MnCoC2O6 (space group R-3) by r2SCAN+rVV10 -> average electron effective mass 2.18 m_e
magnesium tungstate (space group Cmcm) by PBEsol (remark: doubtful) -> average electron effective mass 4.50 m_e
silicon carbide (space group P63mc) by MS2 -> average electron effective mass 0.41 m_e [lab value: SiC (α, wurtzite, P63mc): electron mass 0.6 m_e]
Ca2BiTaO6 (space group Pmm2) by PBE -> average electron effective mass 2.27 m_e